When HfGeSe4 (space group #88) is calculated with DFT (r2SCAN), the average volume per atom is 22.8 Å³/atom.